DFT results

[r2SCAN] Hg3Cs2Ge2S8 (#2): volume = 29 A^3/atom
[PET-OMat-S (machine-learned potential)] Mn2AlZn (P4/mmm): volume = 13 A^3/atom
[HSE06] TiTaZr2O8 (#21): volume = 14 A^3/atom
[PET-OMat-S (machine-learned potential)] Sn2Nb2ZrHf (#42): volume = 21 A^3/atom
[r2SCAN] ordered GeSe0.25Te0.75 (#13): volume = 27 A^3/atom
[r2SCAN] Bi8PbInAl2Sr4 (#25): volume = 31 A^3/atom
[r2SCAN] Hf2Se3 (#15): volume = 22 A^3/atom
[r2SCAN] Sn2Au3Ge2 (#12): volume = 22 A^3/atom
[r2SCAN] Ga2S5 (#87): volume = 21 A^3/atom
[PBEsol] Ni3CoMn4 (#42) (remark: not the ground state; doubtful): volume = 10 A^3/atom
[EAM (force field)] Ni3Pt4Fe2 (#12): volume = 12 A^3/atom
[r2SCAN] Sn2SiSe3S (#8): volume = 30 A^3/atom
[HSE06] Ba2SrTi2O7 (Cmmm): volume = 14 A^3/atom
[r²SCAN+rVV10] PbCaO3 (#62): volume = 14 A^3/atom
[MACE-MPA-0 (machine-learned potential)] SrMgZnAuGa2 (C2/m): volume = 22 A^3/atom
[r²SCAN+rVV10] Pb2Sb2O4ICl (Amm2): volume = 20 A^3/atom